First-principles data

AuNi4N (space group C2/c); r²SCAN; density of states at the Fermi energy including spin-orbit interaction: 0.67 per eV per atom
IrRh3La2 (space group R-3m); r²SCAN; density of states at the Fermi energy including spin-orbit interaction: 0.42 per eV per atom; cohesive energy with SOC: 5.72 eV/atom